Calculated properties

Compound; Space group; Case; Method; Remark; Workfunction [eV]; expt.
monoclinic Ag3Mg2O6Pt; #12; (0 1 0) facet, 13.8 Å film; DFT-HSE06; -; 5.44; -
Ta2W; -; (110) film, about 9 Å thick ({611} on the underlying cubic axes), with Mo for the outermost W; DFT-HSE06; -; 3.53; -
orthorhombic AlAu5Pd6; #71; (0 0 1) facet, 6.2 Å film; DFT-r2SCAN; -; 5.13; -
tetragonal MnPd4; #87; (0 0 1) facet, 5.9 Å film; PBEsol+SOC; not the ground state; 4.92; -
cubic ordered W0.5Mo0.5; #227; (1 1 1) facet, 14.5 Å film; DFT-PBEsol; -; 4.26; -
cubic AlMgNi2; #225; (1 1 0) facet, 8.3 Å film; mBEEF; -; 4.45; -
tetragonal Ge2HfSc2; #127; (1 0 0) facet, 14.2 Å film; MVS; -; 3.73; -
Al5CuY3; -; (10-10)-oriented film, about 12 Å thick (on the ordered crystal's own axes), with Lu for the outermost Y; DFT-HSE06; -; 3.61; -
monoclinic CuNiS4; #15; two-dimensional (2D) nanosheet, 2 layers; TM; -; 5.09; -
tetragonal IrRh2Ta3; #123; (1 0 1) facet, 8.3 Å film; DFT-r2SCAN; -; 4.35; -
orthorhombic CrIr; #51; (1 0 0) facet, 10.4 Å film; DFT-r2SCAN; -; 4.93; -
Er; P63/mmc; (10-10) surface, 6.1 Å film; DFT-r2SCAN; doubtful; 3.09; Er (P63/mmc): work function = 3.2 eV
tetragonal PdZn3; #139; (1 0 0) facet, 9.2 Å film; optB88-vdW; -; 4.66; -
rhombohedral Co2LaRu; #160; (11-20) facet, 8.3 Å film; DFT-PBEsol; -; 3.72; -
tetragonal PtTa4; #87; (1 0 0) facet, 3.5 Å film; DFT-HSE06; -; 3.68; -
orthorhombic Ce2HLiO3; #71; (1 0 0) facet, 5.2 Å film; DFT-PBEsol; -; 2.47; -
monoclinic InZr2; #12; (1 0 0) facet, 11.5 Å film; HSE03; -; 4.44; -
tetragonal Ni4Pd3Pt; #139; (1 0 0) facet, 7.5 Å film; r²SCAN+rVV10; -; 4.93; -
hexagonal Ca3In3PdSn2; #189; (10-10) facet, 19.6 Å film; DFT-r2SCAN; -; 3.48; -
orthorhombic InPtSr; #62; (0 1 0) facet, 6.8 Å film; DFT-PBEsol; -; 3.18; -
tetragonal AlO4Sr2; #139; (0 0 1) facet, 6.2 Å film; DFT-HSE06; -; 4.62; -
cubic AsMgPt; #216; (1 1 0) facet, 6.4 Å film; r²SCAN+SOC; -; 4.34; -
monoclinic AgPdSr2; #11; (0 1 0) facet, 4.6 Å film; DFT-r2SCAN; -; 2.73; -
In8Al; I4/mmm; (100) surface, 20.3 Å film; DFT-r2SCAN; -; 4.00; -
orthorhombic Si6TaVW; #42; (1 1 0) facet, 7.9 Å film; r²SCAN+SOC; -; 4.81; -
monoclinic Ag2Al4Cu3Ti; #8; (0 1 0) facet, 8.3 Å film; r²SCAN+D3(BJ)-ATM; -; 4.30; -
orthorhombic Ga5Ge; #65; (0 1 0) facet, 11.9 Å film; DFT-r2SCAN; -; 4.43; -
trigonal In6MgSn2; #164; (10-11) facet, 8.2 Å film; DFT-HSE06; -; 3.94; -
rocksalt gallium(III) nitride; #225; (1 1 0) facet, 10.5 Å film; EV93; -; 4.14; GaN (P63mc): work function = 4.1 eV
tetragonal Al3CePd; -; (1 0 0) facet, 8.5 Å film; DFT-PBEsol; -; 4.09; -
monoclinic Bi2In3Sr2; #12; (1 1 0) facet, 4.7 Å film; DFT-PBEsol; -; 3.20; -
Rh5Al; -; (101) film, about 11 Å thick ({331} on the underlying cubic axes), with Cu for the outermost Rh; DFT-PBEsol; -; 4.67; -